Task: estimate the DFT-PBEsol result for the (110) surface of ZrTiPdIn (space group P4mm, tetragonal) (film 8.5 angstroms in thickness).
Answer: surface energy per unit area 1.55 J m⁻²

Q: What does DFT-r2SCAN give for LaLuRh5B4 (space group Fmm2, orthorhombic)?
A: The N(E) within ~0.4 eV of EF is 0.310 states/eV per atom and the La2Rh5B4–Lu2Rh5B4 mixing energy (Fmmm endmembers as reference) is 17.74 meV per atom.

Task: estimate the SOGGA result for a neutral Cu-on-Ga antisite (3-fold site) in La2Cu3Ga6 (space group P31m) (33-atom cell, from the pure elements) (remark: doubtful: it includes the strain energy of another functional's geometry).
Answer: defect formation energy 1.12 eV

Q: What does DFT-HSE06 give for KNaZnO2 (space group C2/c)?
A: The calculated energy gap is 3.40 eV.

Q: What does DFT-PBEsol give for a (101)-oriented slab of Ca4PtAu (parent-cubic {111} orientation, thickness of about 12 Å, with replacement of the outermost calcium by yttrium)?
A: The N(E) within ~0.2 eV of EF is 0.929 states/eV per atom.

Q: What does DFT-r2SCAN give for the (0001) surface of VCo2Ni (space group R-3m, rhombohedral) (film 12.0 angstroms in thickness) (remark: doubtful)?
A: The surface energy per unit area is 2.68 J m⁻².

Q: What does DFT-r2SCAN give for a Pb-for-Ag substitution (next to 12 Ag) in Ag3Cu2 (space group R-3m, rhombohedral) (substituted fraction x = 1/21)?
A: The N(E) within ~0.4 eV of EF is 0.279 states/eV per atom.

Task: estimate the TM result for the (010) surface of Ag2CdSiS3Te (space group Cm, monoclinic) (film 11.8 angstroms in thickness).
Answer: IP 5.74 eV

Q: What does DFT-r2SCAN give for the (110) surface of Pt2Au (space group I4/mmm, tetragonal) (film 7.9 angstroms in thickness)?
A: The surface energy per unit area is 1.69 J m⁻².

Q: What does DFT-r2SCAN give for the (110) surface of Zr2CrZn (space group P4/mmm, tetragonal) (film 11.5 angstroms in thickness)?
A: The N(E) within ~0.2 eV of EF is 0.748 states/eV per atom, the spin polarization near the Fermi level is -42.72 % and the largest local magnetic moment (spin contribution) is 3.398 μ_B.

Task: estimate the DFT-HSE06 result for Be6Cd2Zn4Te11Br (space group P3m1, trigonal) (two widely spaced dopants) (remark: doubtful: it includes the strain energy of another functional's geometry).
Answer: pair binding energy (negative = bound) -1.783 eV

Q: What does DFT-HSE06 give for the (100) surface of Mg4CuZn (space group I422) (13.1 Å film)?
A: The vacuum work function is 3.45 eV.

Q: What does DFT-HSE06 give for WMn2 (space group P63/mmc, hexagonal)?
A: The elastic stiffness c33 is 588.1 GPa, the elastic stiffness c44 is 62.92 GPa and the Poisson's ratio from the Hill-averaged bulk and shear moduli is 0.382.

Q: What does HISS give for a neutral La vacancy defect (next to 1 Ge and 5 Se) in La5GeSe4 (space group I4/m, tetragonal) (30 atoms/cell)?
A: The N(E) within ~0.4 eV of EF is 0.314 states/eV per atom.

Q: What does DFT-r2SCAN give for Ti8Si2C3N3 (space group P-3m1, trigonal)?
A: The N(E) within ~0.4 eV of EF is 0.309 states/eV per atom.

Task: estimate the DFT-PBEsol result for a Ni-for-Cu substitution in V4AuCuC2 (space group P-6m2, hexagonal) (substituted fraction x = 1/4).
Answer: substitution energy -0.30 eV